Calculations on Ga₄N₂AsSb [Pmm2] with GGA-PBEsol yield a softest optical mode frequency at q = 0 (negative if unstable) of -86.51 cm⁻¹. Calculations on InAu₆Sr₂ [Fm3̄m] with PET-MAD-S 1.6 (machine-learned potential) yield a softest optical mode frequency at q = 0 (negative if unstable) of 44.73 cm⁻¹.